Simulation summary

Cd9Cs8Te15 (Cm, monoclinic), gap: HSE06, wavelength: 589, thickness: 500; r²SCAN with spin-orbit coupling, by independent particles and with the shift to HSE06's gap (remark: rough); absorption coefficient at 589 nm with SOC 2.09 per μm
Ga8In4Li6S5Se12Zn2 (P3m1, trigonal), gap: HSE06, wavelength: 589, thickness: 500; r²SCAN with spin-orbit coupling, by independent particles and with the shift to HSE06's gap (remark: rough); absorption coefficient at 589 nm with SOC 1.76 per μm